Calculated properties

SbS₂ [#12], Va_S defect, atomic position 4i: 0.49, 0, 0.68; r²SCAN+rVV10 with HSE06 band edges (remark: further charges may be stable); zero-phonon line for electron capture in charge state +1 1.14 eV; structural relaxation energy after a defect of charge +1 captures an electron 0.16 eV; average phonon energy for electron capture in charge state +1 26 meV; lower-bound Huang-Rhys factor for capture of an electron by the defect with charge +1 6.1; classical barrier for nonradiative electron capture in the +1 charge state 1.48 eV; photoluminescence peak energy for radiative recombination of a conduction-band electron with the defect in charge state +1 0.98 eV
BaNb(PO4)2 [C2/m], neutral Ba vacancy, Ba-rich; r2SCAN meta-GGA; formation energy without structural relaxation 7.23 eV; Δμ_tot 0.0 μ_B